Calculated properties

DFT-PBEsol predicts that W2SrSi2C in P4/mmm has a density of states within about 0.2 eV of the Fermi energy of 0.440 states/eV per atom, a polycrystalline shear modulus in the Voigt-Reuss-Hill approximation of 112.2 GPa, a VRH-averaged elastic modulus E of 274.9 GPa, a C11 of 417.4 GPa, a C12 of 87.37 GPa and a C13 of 73.89 GPa.

hybrid DFT (HSE06) gives Al3Ag4 in Immm (+2% biaxial strain in the (001) plane) a density of states within about 0.2 eV of the Fermi energy of 0.243 states/eV per atom, a ΔE vs. the undeformed cell of 4.887 meV per atom and a direction-averaged in-plane stress σ_ip (positive for tension) of 2.332 GPa.

DFT-PBEsol gives Mo3Nb5 in P4/mmm a density of states within about 0.2 eV of the Fermi energy of 0.730 states/eV per atom, a polycrystalline shear modulus in the Voigt-Reuss-Hill approximation of 69.32 GPa, a VRH-averaged elastic modulus E of 187.9 GPa, a C11 of 377.2 GPa, a C12 of 136.0 GPa and a C13 of 142.8 GPa.

DFT-PBEsol predicts that Bi2AgLa in P4/nmm has a density of states within about 0.2 eV of the Fermi energy of 0.367 states/eV per atom, a polycrystalline shear modulus in the Voigt-Reuss-Hill approximation of 28.80 GPa, a VRH-averaged elastic modulus E of 75.03 GPa, a C11 of 104.7 GPa, a C12 of 46.18 GPa and a C13 of 51.83 GPa.

MS-B86bl predicts that Ta3TiRh2 in P4mm has a density of states within about 0.2 eV of the Fermi energy of 0.813 states/eV per atom.

HSE12 gives Ga2NiY in R-3m (on the lattice of YNiSi2) a density of states within about 0.2 eV of the Fermi energy of 0.317 states/eV per atom and a mean magnitude of the group velocity on the Fermi surface of 6.949 10⁵ m/s.

HISS predicts that NbTa2Mo3 in Amm2 has a density of states within about 0.2 eV of the Fermi energy of 0.576 states/eV per atom.

hybrid DFT (HSE06) gives TaMoIr2 in Cmmm a density of states within about 0.2 eV of the Fermi energy of 0.538 states/eV per atom and a mean magnitude of the group velocity on the Fermi surface of 7.048 10⁵ m/s.

DFT-PBEsol gives Ca2PdPt in Fm-3m a density of states within about 0.2 eV of the Fermi energy of 0.245 states/eV per atom, an intraband plasma frequency ω_p (isotropic average) of 3.545 eV and a product of resistivity and electron mean free path, averaged over directions of 27.05 10⁻¹⁶ Ω m².

DFT-PBEsol predicts that SrGa2Bi in P4/mmm (on the lattice of SrSn2Bi) has a density of states within about 0.2 eV of the Fermi energy of 0.448 states/eV per atom.

optB86b-vdW+U predicts that Pb4Sb2O in I4/mmm has a density of states within about 0.2 eV of the Fermi energy of 0.120 states/eV per atom.

MS1 gives Au3Cu in Pm-3m (remark: doubtful: the k-mesh, or the interpolation on it, may be too coarse) a density of states within about 0.2 eV of the Fermi energy of 0.303 states/eV per atom and a mean magnitude of the group velocity on the Fermi surface of 8.070 10⁵ m/s.